HSE06 on r2SCAN+rVV10 geometries gives m-phase ZrO2 (P21/c) with a tin content of 6.25% of all cations (clamped to the polar phase's (001) plane at -2% biaxial strain, in its own lowest orientation, one quasi-random Zr30Sn2O64 cell) (remark: not checked against measurements) a HOMO energy relative to the polar Pca2_1 film, anion-aligned of -0.11 eV and a CBM position referenced to the CBM of the polar Pca21 film, using anion alignment of -0.29 eV. HSE06 on r2SCAN+rVV10 geometries predicts that monoclinic (P21/c) HfO2 with Gd on 6.25% of the cation sites and compensating vacancies on 1.56% of the O sites (clamped to the polar phase's (111) plane at +3% biaxial strain, in its own lowest orientation, one quasi-random Hf30Gd2O63 cell) (remark: not checked against measurements; 4f levels left out) has a HOMO energy relative to the polar Pca2_1 film, anion-aligned of -0.12 eV and a CBM position referenced to the CBM of the polar Pca21 film, using anion alignment of 0.28 eV. HSE06 on r2SCAN+rVV10 geometries gives antipolar orthorhombic (Pbca) ZrO2 with Sr on 6.25% of the cation sites and compensating vacancies on 3.12% of the O sites (clamped to the polar phase's (111) plane at 0% biaxial strain, in its own lowest orientation, one quasi-random Zr30Sr2O62 cell) (remark: not checked against measurements) a HOMO energy relative to the polar Pca2_1 film, anion-aligned of -0.06 eV and a CBM position referenced to the CBM of the polar Pca21 film, using anion alignment of 0.18 eV. HSE06 on r2SCAN+rVV10 geometries predicts that Hf0.5Zr0.5O2 in the tetragonal P42/nmc structure with Be replacing 3.12% of the cations, charge-balanced by vacancies on 1.56% of the O sites (clamped to the polar phase's (111) plane at -2% biaxial strain, in its own lowest orientation, one quasi-random Zr16Hf15BeO63 cell) (remark: not checked against measurements; the tetragonal cell is distorted, and is tetragonal only on average) has a HOMO energy relative to the polar Pca2_1 film, anion-aligned of -0.06 eV and a CBM position referenced to the CBM of the polar Pca21 film, using anion alignment of 0.10 eV. HSE06 on r2SCAN+rVV10 geometries gives tetragonal (P42/nmc) ZrO2 with Ba on 6.25% of the cation sites and compensating vacancies on 3.12% of the O sites (clamped to the polar phase's (111) plane at -2% biaxial strain, in its own lowest orientation, one quasi-random Zr30Ba2O62 cell) (remark: not checked against measurements; the tetragonal cell is distorted, and is tetragonal only on average) a HOMO energy relative to the polar Pca2_1 film, anion-aligned of 0.08 eV and a CBM position referenced to the CBM of the polar Pca21 film, using anion alignment of 0.17 eV. HSE06 on r2SCAN+rVV10 geometries gives Hf0.5Zr0.5O2 in the tetragonal P42/nmc structure with Gd replacing 12.5% of the cations, charge-balanced by vacancies on 3.12% of the O sites (clamped to the polar phase's (111) plane at 0% biaxial strain, in its own lowest orientation, one quasi-random Hf14Zr14Gd4O62 cell) (remark: not checked against measurements; the tetragonal cell is distorted, and is tetragonal only on average; nearer to cubic than to tetragonal; 4f levels left out) a HOMO energy relative to the polar Pca2_1 film, anion-aligned of -0.03 eV and a CBM position referenced to the CBM of the polar Pca21 film, using anion alignment of 0.28 eV. HSE06 on r2SCAN+rVV10 geometries gives monoclinic P21/c ZrO2 (clamped to the polar phase's (101) plane at +2% biaxial strain, in its own lowest orientation) (remark: not checked against measurements) a HOMO energy relative to the polar Pca2_1 film, anion-aligned of -0.21 eV and a CBM position referenced to the CBM of the polar Pca21 film, using anion alignment of -0.07 eV. HSE06 on r2SCAN+rVV10 geometries gives polar orthorhombic Hf0.5Zr0.5O2 with Ce substituting for 12.5% of the cations (clamped to the polar phase's (111) plane at 0% biaxial strain, in its own lowest orientation, one quasi-random Hf14Zr14Ce4O64 cell) (remark: not checked against measurements) a HOMO energy relative to the polar Pca2_1 film, anion-aligned of 0.00 eV and a CBM position referenced to the CBM of the polar Pca21 film, using anion alignment of 0.00 eV. HSE06 on r2SCAN+rVV10 geometries predicts that m-phase HfO2 (P21/c) with a titanium content of 12.5% of all cations (clamped to the polar phase's (001) plane at 0% biaxial strain, in its own lowest orientation, one quasi-random Hf28Ti4O64 cell) (remark: not checked against measurements) has a HOMO energy relative to the polar Pca2_1 film, anion-aligned of -0.05 eV and a CBM position referenced to the CBM of the polar Pca21 film, using anion alignment of 0.06 eV. HSE06 on r2SCAN+rVV10 geometries predicts that monoclinic P21/c ZrO2 with 12.5% cation-site Y doping and 3.12% of O sites vacant for charge compensation (clamped to the polar phase's (001) plane at 0% biaxial strain, in its own lowest orientation, one quasi-random Zr28Y4O62 cell) (remark: not checked against measurements; a more distorted form of the stress-free polar phase is lower) has a HOMO energy relative to the polar Pca2_1 film, anion-aligned of -0.09 eV and a CBM position referenced to the CBM of the polar Pca21 film, using anion alignment of 0.03 eV. HSE06 on r2SCAN+rVV10 geometries predicts that Hf0.5Zr0.5O2 (Pca2₁) (clamped to the polar phase's (011) plane at -2% biaxial strain, in its own lowest orientation, one quasi-random Hf16Zr16O64 cell) (remark: not checked against measurements) has a HOMO energy relative to the polar Pca2_1 film, anion-aligned of 0.00 eV and a CBM position referenced to the CBM of the polar Pca21 film, using anion alignment of 0.00 eV.